Formula	Symmetry	System	Theory	Remark	Result
cadmium zinc sulfide CdZn3S4	P3m1, #156	-	PBE	-	heat of formation -0.74 eV atom⁻¹
TiAl3 intermetallic	C2/m, #12	-	r²SCAN	-	shortest interatomic distance involving Al 2.734 angstrom
scandium tantalum oxide ScTaO4	Cmc21, #36	-	PBE	doubtful	CBM effective mass 2.18 mₑ
Mn2Fe2PdNi3 intermetallic	Pmmm, #47	uniaxial strain ε = +1.5% along [010]	MACE-MPA-0 (machine-learned potential)	-	cell volume per atom 12.5 A^3/atom
AlInPAs	Pmm2, #25	P = 2 GPa	HSE06@PBE	-	calculated band gap E_g 1.77 eV
SnSiO4	C2	-	r²SCAN	-	calculated minimum direct band gap 3.756 eV
indium scandium oxide InSc3O6	R3, #146	+2% isotropic strain within the (0001) plane	PBEsol	-	cell volume per atom 12.2 A^3/atom
ruthenium oxide RuO2	P42/mnm, #136	P = 4.5 GPa	r²SCAN	-	electronic DOS in a window of about ±0.2 eV centered on the Fermi energy 0.480 states/eV per atom